First-principles data

Compound & Symmetry & Case & Method & Result \\
\hline
AsCaLi & Pnma & temperature: 300 & r²SCAN & lattice contribution to the thermal conductivity at 300 K, maximized over direction (Boltzmann equation, r2SCAN functional) 6.29 W m-1 K-1; κ$_{lat}$ along the lowest-conductivity axis (T = 300 K, r²SCAN) 4.07 W m-1 K-1; ratio of the largest to the smallest principal lattice thermal conductivity at 300 K calculated with r2SCAN 1.5; isotopically pure average lattice thermal conductivity at 300 K (r2SCAN, BTE) 5.42 W m-1 K-1; mean relative phonon linewidth at 300 K (r2SCAN) 1.4 %; Γ$_{4ph}$/Γ$_{total}$ of heat-carrying phonons at 300 K (r2SCAN, BTE) 10 % \\
AsBiCa$_2$Cd & Cmc2$_1$ & - & HSE06 with spin-orbit coupling & uniaxial spin fraction at the CB edge (HSE06) 86 %; CB-edge spin splitting Δ$_c$ from HSE06 32 meV; HSE06 band gap including spin-orbit coupling 0.55 eV; HSE06 spin splitting at the valence band maximum 17 meV; CBM Rashba splitting coefficient calculated with HSE06 1.05 eV Å; HSE06 valence-band-edge Rashba constant 0.75 eV Å \\